DFT results

r²SCAN gives Ac2O3 [P-3m1] a mass per unit volume of 9.09 g/cm^3, a formation energy with respect to competing phases of -464 meV/atom and an atomization energy per atom of 6.71 eV atom⁻¹. As measured, it has a density of 9.19 g/cm³ (printed as specific gravity).

r2SCAN+rVV10 predicts that Na2SiS3 [Cmc21] has a mass per unit volume of 2.01 g/cm^3, a formation energy with respect to competing phases of 38 meV/atom and an atomization energy per atom of 3.87 eV atom⁻¹.

r2SCAN+U gives Mn12Bi2O25 [I4/m] a mass per unit volume of 5.81 g/cm^3, a formation energy with respect to competing phases of 4 meV/atom and a Fermi-level density of states of 0.07 per eV per atom.

r2SCAN+rVV10 gives defect chalcopyrite Ga2CdTe4 a mass per unit volume of 5.66 g/cm^3, a formation energy with respect to competing phases of -16 meV/atom and an atomization energy per atom of 2.93 eV atom⁻¹. In the lab, it shows a density of 5.77 g/cm³ (defect chalcopyrite).

r2SCAN+U predicts that MoBa2NaO6 [R3m] has a mass per unit volume of 5.56 g/cm^3, a formation energy with respect to competing phases of 73 meV/atom and a Fermi-level density of states of 0.26 per eV per atom.

r2SCAN+rVV10 predicts that PbMgI4 [P2/m] has a mass per unit volume of 5.31 g/cm^3, a formation energy with respect to competing phases of 19 meV/atom and an atomization energy per atom of 2.75 eV atom⁻¹.

r²SCAN predicts that RhNiSb2Te2 [P2_1] has a mass per unit volume of 8.35 g/cm^3, a formation energy with respect to competing phases of 49 meV/atom, an atomization energy per atom of 3.64 eV atom⁻¹ and a Fermi-level density of states of 0.50 per eV per atom.

PBE gives NiAs-type BiNi a mass per unit volume of 11.18 g/cm^3, a formation energy with respect to competing phases of 14 meV/atom, an atomization energy per atom of 3.66 eV atom⁻¹ and a Fermi-level density of states of 0.69 per eV per atom.

r²SCAN predicts that NiZrSi [Pnma] has a mass per unit volume of 6.63 g/cm^3, an atomization energy per atom of 5.94 eV atom⁻¹ and a Fermi-level density of states of 0.158 per eV per atom.

r2SCAN+rVV10 gives HfH2P2O6 [P-3] a mass per unit volume of 4.19 g/cm^3, a formation energy with respect to competing phases of -20 meV/atom and an atomization energy per atom of 5.59 eV atom⁻¹.

r2SCAN+rVV10 predicts that SnNa2Cl6 [P-31m] has a mass per unit volume of 2.65 g/cm^3 and an atomization energy per atom of 3.16 eV atom⁻¹.

r2SCAN+rVV10 gives AlNaTe2 [I-42d] a mass per unit volume of 3.84 g/cm^3, a formation energy with respect to competing phases of 8 meV/atom and an atomization energy per atom of 3.27 eV atom⁻¹.

r2SCAN+rVV10 predicts that ZrNa2O3 [C2/m] has a mass per unit volume of 4.18 g/cm^3, a formation energy with respect to competing phases of -173 meV/atom and an atomization energy per atom of 5.65 eV atom⁻¹. In experiments on ZrNa2O3 (C2/c), the density is 4 g/cm³.

r2SCAN+D4 gives ZnWO4 [P2/c] a mass per unit volume of 7.98 g/cm^3 and a formation energy with respect to competing phases of -62 meV/atom. Measurements on it find a density of 7.87 g/cm³.

r²SCAN gives Ni2CoMo [I4/mmm] a mass per unit volume of 9.76 g/cm^3, a formation energy with respect to competing phases of 87 meV/atom, an atomization energy per atom of 4.87 eV atom⁻¹ and a Fermi-level density of states of 0.85 per eV per atom.

r²SCAN gives CuLaTe2 [P2_1/c] a mass per unit volume of 6.70 g/cm^3, a formation energy with respect to competing phases of 30 meV/atom and an atomization energy per atom of 4.28 eV atom⁻¹.